Simulation summary

CoIr4 [I4/m, No. 87]; DFT-PBEsol; K0: 340 GPa
ClH2O2Yb [P2_1/m, No. 11], Yb-site Hf, 8.33% Hf; DFT-r2SCAN (remark: doubtful); DOS within ~0.4 eV of EF: 1.916 states/eV per atom
Ta3MoVSe10 [R3m]; DFT-HSE06; maximum atom-resolved spin moment: 1.313 μB
Al4O11Y4 [Pm, No. 6], Y-site Zr (site 1 of 4), 1 in 8; DFT-HSE06; theoretical max. energy gap near EF: 2.915 eV; theoretical HOMO-LUMO energy gap ΔEHL: 1.810 eV; net spin magnetic moment per cell: 1 μB; maximum atom-resolved spin moment: 0.536 μB
Ag2Mg4PdSn [R-3m, No. 166], neutral vacant Ag site, 32-atom cell, from the pure elements; SG4 (remark: doubtful: it includes the strain energy of another functional's geometry); energy of formation: 0.56 eV
Li2NaSb(110) slab [Fm-3m, No. 225], 16.7 Å film; HISS+SOC; EA: 2.56 eV
Co12Ge11Mn12W [P-62m, No. 189]; BEEF-vdW; DOS within ~0.4 eV of EF: 0.820 states/eV per atom; spin polarization around the Fermi energy: -13.78 %; maximum atom-resolved spin moment: 2.654 μB
beta-GaS [P6_3/mmc, No. 194], S-site Bi, 1 in 16; rVV10; substitutional energy: 2.75 eV